First-principles data

## breaking of the silicon-silicon bond in SiH(SiH3)2-SiH3 (a molecular model of silicon) by the HF2⁻ ion in water, with 6 extra explicit water molecules and 1 M etchant, via an associative route
ωB97M-V/C-PCM//B3LYP-D4 results
remark: this method missed its lab check; no saddle was found, so a constrained structure stands in for it
G_rel of the second TS (Si–Si bond rupture, 25 °C, zero at the isolated reactants): 125.7 kJ/mol

## ZnInGaO4 in R3m, Co on In's site, ordered model, neutral, 1e20 defects/cm³, 300 K, relaxation-time approximation
PBEsol (partly with r²SCAN force constants) + T-matrix and Boltzmann transport results
remark: the same calculation in r2SCAN missed its lab check; the real, disordered material conducts heat much less well
phonon mean-free-path threshold below which 50% of heat conduction occurs: 190 nm

## SiH3CH3 adsorbed on Ru/Si-terminated CsCl-type RuSi(110) precovered with 13.4 O per nm², simulation cell of 0.97 nm² in the surface plane
rev-vdW-DF2 results
remark: this method missed its lab check on clean surfaces; the surface itself rearranges; the layer rearranges into a lower form than its reference; it may split as it lands; may include a further rebuilding of the surface; it binds differently on the clean surface
change in adsorbate binding energy from the clean surface (positive = weakened, negative = strengthened): 1.36 eV

## Ta(110) (clean surface), Cl atom (in ClSi; bonded to Si) of reacted SiCl4 (split into ClSi (on Ta) and 3 × Cl (on Ta)), θ = 0.81 nm⁻²
RPBE ΔSCF on r²SCAN+rVV10 geometries results
remark: not checked against measurements; other products may be lower
ΔBE(Cl 2p3/2) vs. Cl bonded to Si in SiCl4(g) (adsorbate-free surface work function Φ added): -3.02 eV

## gas-phase product complex Zr(N(CH3)2)3(SiH3)·SiH3N(CH3)2 from the silylation Zr(N(CH3)2)4 + Si2H6, singlet spin state
ωB97X-D3(BJ) results
d(Zr–N) for the bond broken by the reaction: 2.53 Å
Mayer bond order (MBO) of the Zr–N bond cleaved during the reaction: 0.21
scissile Si–Si bond distance: 3.99 Å
Mayer BO for the Si-Si bond that undergoes cleavage: 0.00
r(Zr–Si) for the bond made in the reaction: 2.73 Å
Mayer bond order of the new Zr–Si bond made by the reaction: 0.91

## cubic Y2O3 in Ia-3, substitutional Cu on the Y site (CuY), 6-fold O-coordinated Y site, mean distance 2.28 Å, total magnetic moment 1 μB for q = -1 and 0 μB for q = -2
DD-r²SCAN results
remark: it has rearranged away from the named sites; the host also self-traps holes; such values missed their lab check
luminescence band width at 0 K for capture of a hole by the defect with charge -2: 0.51 eV

## AlN(10-10) fully covered with Al–NH2 and N–H groups (one adsorbate per top-layer Al or N), band of the bend of NH bonded to three Al (the 4th highest in wavenumber of 4 such; one mode per cell) at the reacting site after the step N-H* + HfCl4 → N-HfCl3* + HCl, lateral cell size 0.9 nm²
rev-vdW-DF2 results
remark: not checked against measurements; the product may have lower forms
IR intensity per cell from the dynamic dipole normal to the surface: 3.1 km/mol

## fluorinated monoclinic HfO2(001) surface with 7.6 bridging F atoms per nm², N atom (bonded to 2 C, and to Hf of the surface) of intact adsorbed pyridine, θ = 0.95 nm⁻²
HSE06 ΔSCF on r²SCAN+rVV10 geometries results
remark: its lab check passed, but had no case like this; one of several forms of this termination; the surface is metastable, as it has a lower form
binding energy Eb of the nitrogen 1s level with respect to the vacuum level of the surface without adsorbates (calibrated to one measured line): 405.67 eV

## amorphous phase of In-Ga-Zn-O with 10:1:1 cation stoichiometry, O atom (neighbours Ga at 1.89 Å (which has 3 O), In at 2.14 Å (5 O), In at 2.29 Å (5 O), In at 2.29 Å (6 O); 2.27 Å from the defect) at an O vacancy (charge 0; the missing O was bonded to 2 In and 1 Ga; nearest metals Ga at 1.5 Å, In at 1.6 Å, In at 2.3 Å, In at 3.2 Å and In at 3.5 Å)
DFT (r2SCAN) results
remark: not checked against measurements; a learned potential made the glass; with the core hole its sign may differ
O 1s BE shift (initial state only) vs. mean O BE of the defect-free film: 0.78 eV
initial-state chemical shift of the O 1s XPS binding energy from the same atom's defect-free value: 0.49 eV

## a-GaZnO (Ga:Zn = 5:1), O atom (neighbours Ga at 1.85 Å (which has 4 O), Ga at 1.91 Å (5 O), Ga at 2.00 Å (5 O)), defect-free, melt-quenched sample 4
DFT (r2SCAN) results
remark: not checked against measurements; a learned potential made the glass
O 1s BE shift (initial state only) vs. mean O BE of the defect-free film: -0.20 eV

## amorphous In-Zn oxide (In:Zn = 1:1), O atom (bonded to 4 In; 2.91 Å from the defect) at an O vacancy holding one H (charge +1; as H on metal; the missing O was bonded to 2 In and 2 Zn; nearest metals Zn at 1.9 Å, In at 2.1 Å, Zn at 2.6 Å, In at 3.0 Å and In at 3.6 Å)
HSE06 on r²SCAN geometries results
remark: such values missed their lab check; a learned potential made the glass
¹⁷O NMR quadrupolar coupling parameter C_Q: -1.85 MHz

## Si(100)-(2×1) with the dangling bond of every dimer atom saturated by one F, C atom (bonded to H, 2 C and Hf; one of 5 alike) of intact adsorbed HfCp(NMe2)3, θ = 0.85 nm⁻²
PBEsol ΔSCF on r²SCAN+rVV10 geometries results
remark: its lab check passed, but had no case like this; partly dissociated, with a bond stretched by over 18%; at best metastable, as a reacted form is lower
binding energy Eb of the carbon 1s level with respect to the vacuum level of the surface without adsorbates (calibrated to one measured line): 290.60 eV

## hydroxyl-covered (0001) face of alpha-Al2O3 with 15.3 bridged OH groups/nm², band of the O-H stretch of hydrogen-bonded OH bonded to two Al (one mode per cell) at the reacting site before the step O-H* + Si(nPr)Cl3 → O-Si(nPr)Cl2* + HCl, lateral cell size 1.4 nm²
DFT (PBEsol) results
remark: not checked against measurements
IR intensity per cell from the dynamic dipole normal to the surface: 0.2 km/mol

## hydroxylated α-cristobalite SiO2(101) (single silanols, 4.9 OH/nm²), band of the O-H stretch of OH bonded to Hf and Si (one mode per cell) at the reacting site before the step Hf-O-H* + Ti(OMe)4 → Hf-O-Ti(OMe)3* + MeOH (earlier: HfCl4 binds at O-H and loses Cl as HCl, then H2O replaces the grafted group's Cl with OH, releasing HCl (three times)), lateral cell size 1.6 nm²
DFT (PBEsol) results
remark: such values missed their lab check in r2SCAN+rVV10
harm. freq.: 3541 cm^-1

## reaction Co(acac)2* → Co(acac)* + acac* on Si-terminated CoSi2(111) precovered with 2.7 acac per nm², 1.49 nm² cell, acac: acetylacetonate
harmonic transition-state theory on r²SCAN+rVV10//rev-vdW-DF2 results
remark: the same calculation in rev-vdW-DF2 missed its lab check on clean surfaces' barriers; an adsorbed state may be short-lived; the barrier may be far too high, as the path may not begin at the reactant's lowest pose; the layer rearranges into a higher form than its reference, and a lower one may exist; the search may have missed a lower arrangement of the layer; may be too fast, as any rise to the separated fragments isn't counted; may be bound too weakly, as this method favours another spin
log10(kf/s⁻¹) at 200 °C: -4.1
log10(kf/s⁻¹) at 300 °C: -1.6
log10(kf/s⁻¹) at 400 °C: 0.1

## the reaction SiH3CH3* → CH3* + SiH3* on Si-terminated tetragonal MoSi2(112) precovered with 19.4 Mo per nm², 1.24 nm² cell
optB88-vdW//rev-vdW-DF2 results
remark: the same calculation in rev-vdW-DF2 missed its lab check on clean surfaces' barriers
apparent activation barrier, referenced to the gas-phase reactant: -1.51 eV